{"compound": "amorphous In-Zn mixed oxide with a molar In-to-Zn ratio of 5:1", "system": "O atom (neighbours In at 2.09 Å (which has 5 O), In at 2.19 Å (5 O), In at 2.25 Å (6 O)), defect-free, quenched sample 5", "method": "HSE06 ΔSCF on r2SCAN geometries", "remark": "not checked against measurements; a learned potential made the glass", "O 1s core-level binding energy shift relative to the O average in the defect-free film [eV]": -0.37}
{"compound": "HF2⁻-induced rupture of the Si–Si bond in the model SiGe cluster Si(OH)3-Si(GeH3)3 in water", "system": "3 further explicit waters, etchant at 1 mol/L, associative path", "method": "LC-ωPBE-D3(BJ)/SMD//B3LYP-D4", "remark": "this method missed its lab check; the change with temperature is unreliable", "log10 of the per-bond transition state theory rate in s⁻¹ at 80 °C in 1 M etchant": 2.4}
{"compound": "a-InGaZnO (In:Ga:Zn = 4:1:1)", "system": "Ga atom (bonded to 4 O; 3.92 Å from the defect) at an O vacancy holding one H (charge +1; as H on metal; the missing O was bonded to 3 In and 1 Zn; nearest metals In at 2.2 Å, In at 2.3 Å, Zn at 2.5 Å, In at 2.6 Å and Ga at 3.3 Å)", "method": "HSE06 on r2SCAN geometries", "remark": "such values missed their lab check; a learned potential made the glass", "⁷¹Ga quadrupole coupling constant (C_Q) [MHz]": 22.3}
{"compound": "Si36O75H6 model of amorphous SiO2 with a 1:6 OH-to-Si ratio", "system": "reaction Si-O + CH3OH → Si-OCH3 + H-O of one molecule with one Si-O bond, at one 1.63 Å bond picked for a low transition state, with the attacked Si bonded to 4 O, and the leaving O to 2 Si at an angle of 136° to the bond", "method": "transition-state theory on r2SCAN+rVV10", "remark": "not checked against measurements; the glass is a bond-switching model; other bonds change too; no tunnelling or back reaction", "log10(A/s⁻¹) at 900 °C (ZPE term included in A)": 13.6}
{"compound": "solid La(C2H12B2N)3(thf) (C2H12B2N has SMILES [BH3-][N+]([BH3-])(C)C)", "system": "molecular crystal, space group Pca21, 8 formula units per primitive cell, hypothetical packing copied from the Nd analogue, an ordered model of a disordered crystal", "method": "rev-vdW-DF2", "mass density [g/cc]": 1.246, "smallest lattice constant [Å]": 10.417, "length of the second-longest crystallographic axis [Å]": 20.355, "greatest of the three unit-cell edge lengths [Å]": 21.428}
{"compound": "additional N atom in a-Ru80P20", "system": "mean over cells, without zero-point energy", "method": "RPBE on rescaled r2SCAN geometries", "remark": "not checked against measurements; a learned potential made the glass", "absorption energy per atom at the most stable site relative to N2 gas [eV]": 0.82}
{"compound": "SiO2", "system": "PKA on the Si sublattice, α-quartz structure, bonded to 4 O, 180-atom cell at 0 K, kicked along [0.27 -1 0.73 -0.64], 49° from pointing at a bonded neighbour, on a line that passes 1.2 Å from the O atom 3.3 Å ahead", "method": "r2SCAN molecular dynamics", "remark": "this method missed its lab check in oxides; from the kinematics of one head-on collision with a free atom", "lowest Xe ion impact energy that can deliver the threshold recoil for any residual damage [eV]": 58.9, "threshold electron energy for any lasting knock-on damage [keV]": 331}
{"compound": "perovskite BaTiO3 with 2 K on the Ba site and 2 Nb on the Ti site in 8 formula units", "system": "one quasi-random cell, stress-free, space group Cm, pseudocubic axes a ≤ b ≤ c, single domain at 0 K and fixed strain", "method": "GGA-PBEsol", "remark": "the same calculation in r2SCAN+rVV10 missed its lab check; the cell is polar, so this may be a frozen ferroelectric's response", "isotropic average of the static dielectric tensor": 102, "zero-frequency relative permittivity along a": 132, "static εr along b": 132, "static dielectric constant along c": 40.1}
{"compound": "sellaite (MgF2)", "system": "ruthenium in an interstitial position", "method": "HSE", "remark": "a lower state may be missing; less sure for a partly filled d or f shell; the host's gap may be too narrow; this method missed its lab check", "(2+/3+) CTL above the VBM [eV]": 2.97, "(2+/3+) CTL below the CBM [eV]": 6.50, "(+/2+) CTL above the VBM [eV]": 5.12, "(+/2+) CTL below the CBM [eV]": 4.35, "(0/+) CTL above the VBM [eV]": 6.91, "donor ionization energy (0/+) [eV]": 2.55}
{"compound": "hexagonal La2O3", "system": "cobalt incorporated on the lanthanum sublattice, charge +2, spin 3, about Cs symmetry, nucleus: O with 5 La at 2.67 to 2.81 Å and 4 O at 2.96 to 2.98 Å, 3.35 Å from the atom with the most spin", "method": "r2SCAN on HSE06 geometries", "remark": "a lower, rearranged state exists; in a test radical the isotropic part was over 25% off the all-electron value", "isotropic hyperfine parameter a for ¹⁷O [MHz]": -14.8, "uniaxial hyperfine constant b of the oxygen-17 nucleus (A∥ = a + 2b) [MHz]": -19.8}
{"compound": "single adsorbed manganese atom on (110)-oriented tantalum strained 1.5% in biaxial tension", "method": "GGA-PBEsol", "remark": "not checked against measurements", "lowest-barrier direction's hop activation energy [eV]": 0.428}
{"compound": "V_N–2H complex near the interface of Si3N4 on the polar Al0.25Ga0.75N faces", "system": "1.2 Å into the amorphous Si3N4 from interface 1, the metal face, (0001), of Al0.25Ga0.75N against Si3N4", "method": "HSE", "remark": "one site in one model", "net spin polarization N↑ − N↓ in charge state +1 [Bohr magnetons]": 0.00}
{"compound": "zinc blende BP", "system": "gallium incorporated on the boron sublattice, neutral", "method": "PBEsol (partly with r2SCAN force constants) + T-matrix", "remark": "not checked against measurements", "lowest phonon scattering resonance frequency (sharp or broad) from phase-shift analysis [THz]": 4.6}
{"compound": "Si-I", "system": "platinum-zinc pair (Pt_Si–Zn_Si), charge -1, spin 1/2, about Cs symmetry, nucleus: Si with 4 Si at 2.35 to 2.36 Å, 3.92 Å from the atom with the most spin, mean of 2 alike", "method": "PBEsol on HSE06 geometries", "remark": "sensitive to the k-mesh; rough, as it's sensitive to the k-mesh; the isotropic part lacks core polarization", "isotropic hyperfine constant a(²⁹Si) [MHz]": -5.02, "silicon-29 dipolar hyperfine coupling constant (A∥ − A_iso)/2 [MHz]": -1.43}
{"compound": "the reaction TaF5* + H* → TaF4* + HF* on Si-terminated TaSi2(10-12) precovered with 13.8 H per nm²", "system": "1.53 nm² cell", "method": "harmonic transition-state theory on optB88-vdW//rev-vdW-DF2", "remark": "the same calculation in rev-vdW-DF2 missed its lab check on clean surfaces' barriers; the surface itself rearranges; the barrier may be too high, as the path starts above the reactants' lowest state; the layer rearranges into a higher form than its reference, and a lower one may exist; the barrier may be too low, as DFT didn't follow the whole path; DFT didn't follow the whole path; may be too fast, as any rise to the separated fragments isn't counted", "log10 of the forward rate coefficient in s⁻¹ per surface site at 200 °C, for unit coverages of the reactants": -8.9, "log10 of the forward rate coefficient in s⁻¹ per surface site at 300 °C, for unit coverages of the reactants": -5.0, "log10 of the forward rate coefficient in s⁻¹ per surface site at 400 °C, for unit coverages of the reactants": -2.3}
{"compound": "otherwise H-covered 4H-SiC(11-20)", "system": "reaction GeH4(g) → GeH3* + H* (dissociative adsorption; GeH3 goes to the C atom and H to the Si atom) at two bonded surface atoms (bare Si and bare C), 1.07 nm² cell", "method": "transition-state theory on HSE06-D3(BJ)//r2SCAN+rVV10 with a ωB97M-V cluster correction", "remark": "r2SCAN+rVV10 missed its lab check on barriers", "log10(r/s⁻¹) per free site from the gas at 1 Torr and 1100 °C": 3.0, "log10(r/s⁻¹) per free site from the gas at 1 Torr and 1350 °C": 3.1, "log10(r/s⁻¹) per free site from the gas at 1 Torr and 1600 °C": 3.1, "log10(kf/s⁻¹) at 1100 °C starting from the adsorbed pre-reaction complex": 10.4}
{"compound": "CH2CO adsorbate on Ir(100)", "method": "detailed balance with unit sticking on optB88-vdW//rev-vdW-DF2", "remark": "the same calculation in rev-vdW-DF2 missed its lab check on binding energies", "log10 of the desorption rate constant in s⁻¹ at 200 °C": -5.3, "log10 of the desorption rate constant in s⁻¹ at 300 °C": -1.1, "log10 of the desorption rate constant in s⁻¹ at 400 °C": 1.7}
{"compound": "CoSi2", "space_group": "No. 225", "system": "vacancy-mediated migration of beryllium, on Si's site, paired with a vacancy of Si", "method": "r²SCAN", "remark": "this method missed its lab check; an upper bound", "Ea for diffusion at constant cv [eV]": 1.65}
{"compound": "amorphous In-Ga mixed oxide with a molar In-to-Ga ratio of 1:5", "system": "O atom (bonded to 1 In and 2 Ga; 3.87 Å from the defect) at an O vacancy holding one H (charge -1; as H on metal; the missing O was bonded to 1 In and 2 Ga; nearest metals Ga at 1.7 Å, In at 1.8 Å, Ga at 2.2 Å, Ga at 3.2 Å and Ga at 3.3 Å)", "method": "LAK on r2SCAN geometries", "remark": "such values missed their lab check; a learned potential made the glass; metals trap two of the electrons, and in HSE06 such forms are almost never as stable as charge +1; the sign means little, as η is near 1", "¹⁷O quadrupole coupling constant (C_Q) [MHz]": -4.80}
{"compound": "gas-phase ion-pair formation e⁻ + PCl2(NEt2) → PCl(NEt2)⁺ + Cl⁻ + e⁻", "method": "CCSD(T)//ωB97X-D3(BJ)", "remark": "not checked against measurements", "reaction threshold energy from thermochemistry at 0 K [eV]": 6.33}
{"compound": "α-Al2O3", "space_group": "R-3c", "system": "Ir on Al's site, charge +3, spin 3/2, about C3 symmetry", "method": "HSE", "total aluminum spin population [electrons]": 0.03, "total iridium spin population [electrons]": 1.56, "total oxygen spin population [electrons]": 1.41}
{"compound": "amorphous WO3", "system": "reaction W-O + HBr → W-Br + H-O of one molecule with one W-O bond, at the bond with the lowest transition state found", "method": "r2SCAN on r2SCAN+rVV10 geometries", "remark": "barely checked against measurements; a learned potential made the glass; its cells are open ones, with large voids; probably about 0.2 eV too low, to judge by coupled cluster on molecules; the search is unsure in glasses with a metal; the molecule may have easier ways to react; the attacked bond doesn't fully break", "activation energy relative to the molecule's lowest-energy state next to the bond [eV]": 0.27}
{"compound": "a-InGaZnO (In:Ga:Zn = 2:1:2)", "system": "O atom (bonded to 2 In and 1 Ga at 1.83 to 2.15 Å) (the higher in coupling of 2 such), defect-free, quenched sample 7", "method": "LAK on r2SCAN geometries", "remark": "such values missed their lab check; a learned potential made the glass", "¹⁷O quadrupole coupling constant (C_Q) [MHz]": 5.24}
{"compound": "wurtzite AlN", "space_group": "No. 186", "system": "silicon-titanium pair (Si_Al–Ti_Al), charge -1, spin 3/2, about C1 symmetry, nucleus: Al with 4 N at 1.80 to 1.90 Å, 3.19 Å from the atom with the most spin", "method": "r2SCAN on HSE06 geometries", "remark": "the isotropic part lacks core polarization", "isotropic component of the aluminum-27 hyperfine interaction [MHz]": 16.2, "²⁷Al anisotropic hyperfine constant b (A∥ = a + 2b) [MHz]": 0.79}
{"compound": "bond-breaking step HCOOH* → HCOO* + H* on chlorine-precovered molybdenum (321), 7.2 Cl nm⁻²", "system": "1.11 nm² cell", "method": "harmonic transition-state theory on rev-vdW-DF2", "remark": "this method missed its lab check on clean surfaces' barriers; any barrier to entering the layer is left out", "log10 of the reactive sticking probability at 300 °C, assuming no blocking by the layer": 0.0}
{"compound": "bare In0.5Ga0.5As (110) substrate", "system": "surface Ga atom (bonded to 3 As, and to P of the adsorbate; 0.6 Å below the adsorbate-free surface's top heavy atom) beside intact adsorbed PH3, coverage 0.69 per nm²", "method": "HSE06 ΔSCF on r2SCAN+rVV10 geometries", "remark": "its lab check passed, but had no case like this; the alloy is an ordered stand-in", "Ga 2p3/2 binding energy shift relative to the substrate peak [eV]": 0.07}
{"compound": "Zr–O bond cleavage in Zr(OH)F2-OZr(OH)3 (a cluster model of ZrO2) by F⁻ in aqueous solution", "system": "3 further explicit waters, etchant at 1 mol/L, a path on which the metal first binds the new group", "method": "LC-ωPBE-D3(BJ)/SMD//B3LYP-D4", "remark": "this method missed its lab check; includes the metal's uptake of water; the metal may hold too few waters; forms with a further bridge, which can be much lower, were left out", "relative free energy of the product complex (PC) at 25 °C, with the sum of the isolated reactants set to zero [kJ/mol]": -81.4}
{"compound": "rutile-type SnO2(110) slab with 2.3 HBr per nm² adsorbed on its originally bare surface", "system": "removal of one surface atom as H2O(g), 1.29 nm² cell", "method": "rev-vdW-DF2//r2SCAN+rVV10", "remark": "not checked against measurements; an upper bound; sensitive to the slab's thickness", "ΔE_removal at the most favorable site found, with any ligands drawn from the surface [eV]": 3.34}
{"compound": "monoclinic HfO2", "space_group": "No. 14", "system": "silicon-silicon pair (Si_Hf–Si_Hf), net spin 0 μB at charge -2 and 1 μB at charge -3, in a metastable form at charge -2", "method": "DD-r2SCAN", "remark": "a lower electronic state was found; one charge is never the lowest (negative U); the pair isn't bound at some charges; such values missed their lab check", "vertical photoionisation energy for electron release from charge state -3 [eV]": 2.97}
{"compound": "the aqueous cleavage of the Si-N bond of Si(SiH3)2(NH2)-NHSiH3 (a cluster model of silicon-rich nitride) by OH⁻", "system": "3 further explicit waters, etchant at 1 mol/L, associative path", "method": "PBE0-D3(BJ)/SMD//B3LYP-D4", "remark": "this method missed its lab check; the change with temperature is unreliable; ωB97M-V's Si-N barriers are far below those from measured etch rates", "log10 of the per-bond transition state theory rate in s⁻¹ at 80 °C in 1 M etchant": 2.2}
{"compound": "a-InGaZnO (In:Ga:Zn = 2:1:1)", "system": "O atom (bonded to 3 In; 3.98 Å from the defect) at interstitial H (charge +1; as a hydroxyl; nearest metals In at 2.5 Å, In at 2.5 Å, Ga at 2.5 Å, Ga at 2.5 Å and In at 2.9 Å)", "method": "LAK on r2SCAN geometries", "remark": "such values missed their lab check; a learned potential made the glass; the sign means little, as η is near 1", "¹⁷O quadrupole coupling constant (C_Q) [MHz]": -2.79}
{"compound": "Ti diffusion along the Σ5 (001) twist grain boundary in fcc Rh", "method": "r²SCAN", "remark": "this method missed its lab check; may depend on the cell's width", "segregation energy relative to the most stable site in bulk Rh (negative = favourable) [eV]": -0.16}